First-principles data

## Cu2ScAlSe4 (I-42m), +1.5% biaxial strain in the (001) plane, other dimensions held
DFT (PBEsol) results
theoretical minimum direct energy gap: 1.199 eV